Simulation summary

AcBr2I in Cmcm (uniaxially strained by +3% along [010]) was studied in DFT-r2SCAN, where its longest distance from Br to its first shell of neighbours equals 4.056 Å and its mean transverse strain equals -0.632 %.

Na2LiInBr2Cl4 in P1 was studied in DFT-r2SCAN, where its longest distance from Br to its first shell of neighbours equals 3.069 Å.

Ba2CN2BrI in Cm (at 1.5 GPa) was studied in DFT-r2SCAN, where its longest distance from Br to its first shell of neighbours equals 3.323 Å and its change in volume equals -6.463 %.

TeBr3 in Cm (at 0.5 gigapascals) was studied in HSE06+D3, where its longest distance from Br to its first shell of neighbours equals 2.848 Å and its change in volume equals -6.432 %.